DFT results

LDA run on SrMgAu2Ge2 (space group P-3m1, no. 164) finished: mean atomic volume = 20 A^3/atom
PBEsol run on YS2 (space group P2_1/c, no. 14) finished: mean atomic volume = 19 A^3/atom
r2SCAN run on Mg2Zn3O5 (space group Imm2, no. 44) finished: mean atomic volume = 12 A^3/atom
PET-OMat-S (machine-learned potential) run on Y2ZrIr3 (space group P63/mmc) finished: mean atomic volume = 20 A^3/atom
PBEsol run on Ca2Ni (space group Cmcm, no. 63) finished: mean atomic volume = 27 A^3/atom
r2SCAN run on Nb6Mo (space group C2/m) finished: mean atomic volume = 18 A^3/atom
HSE06+D3 run on Cu2SnCl6 (space group R3, no. 146) finished: mean atomic volume = 24 A^3/atom
PBEsol run on Hf10Ga6N (space group P-31m, no. 162) finished: mean atomic volume = 18 A^3/atom
PET-MAD-S 1.6 (machine-learned potential) run on V4AuAsN2 (space group P-6m2, no. 187) finished: mean atomic volume = 12 A^3/atom
SevenNet-0 (machine-learned potential) run on Ca6SSe3Te2 (space group C2/m, no. 12) finished: mean atomic volume = 28 A^3/atom
rVV10 run on PH4Br (space group P4/nmm, no. 129) finished: mean atomic volume = 13 A^3/atom
PBEsol run on Ag8In (space group I4/mmm, no. 139) finished: mean atomic volume = 17 A^3/atom
HSE06 run on Al4B2N2As3P (space group P1) finished: mean atomic volume = 15 A^3/atom
r2SCAN+rVV10 run on CaCo2Si2N (space group I4/mmm, no. 139) finished: mean atomic volume = 13 A^3/atom
PET-OMat-S (machine-learned potential) run on SrAg2Zn2 (space group P4/nmm, no. 129) finished: mean atomic volume = 23 A^3/atom
r2SCAN run on CsNa2TaSe3S (space group Cm, no. 8) finished: mean atomic volume = 32 A^3/atom
MACE-MPA-0+D3(BJ) (machine-learned potential) run on CaGaAsO (space group P63mc) finished: mean atomic volume = 19 A^3/atom
PBEsol run on BaCaY4O8 (space group F-43m, no. 216) finished: mean atomic volume = 16 A^3/atom
PBEsol run on Zr6RuPt2Si6 (space group Immm, no. 71) finished: mean atomic volume = 17 A^3/atom
PET-OMat-S (machine-learned potential) run on double perovskite La2CoMnO6 (space group P2_1/c, no. 14) finished: mean atomic volume = 12 A^3/atom
Stillinger-Weber (force field) run on Cd6Se4TeS (space group C222, no. 21) finished: mean atomic volume = 28 A^3/atom
PBEsol run on Hf2TaTiO8 (space group C222, no. 21) finished: mean atomic volume = 13 A^3/atom
r2SCAN run on Tl2InN3O6 (space group C2) finished: mean atomic volume = 16 A^3/atom
r2SCAN run on Ba2UMnS6 (space group Fm-3m) finished: mean atomic volume = 25 A^3/atom